Simulation summary

With r2SCAN+rVV10 + harmonic transition-state theory on rescaled rev-vdW-DF2 geometries and vibrations, we obtain for inward diffusion of N at the Si-terminated MnP-type RhSi(011) surface (axes b < a < c, 1.3 N atoms/nm², from its most stable site up to 2.15 Å deep to that 2.15 to 4.3 Å deep) (remark: not checked against measurements; a whole plane shifted sideways, so it may depend on the slab's size) a log₁₀(k/s⁻¹) at 200 °C of -4.0, a log₁₀(k/s⁻¹) at 300 °C of -1.0 and a log₁₀(k/s⁻¹) at 400 °C of 1.1.